Within HSE, trigonal As2Ga4Se3Si2Te in P3m1, #156 is found to have a computed direct gap Eg^dir of 1.38 eV.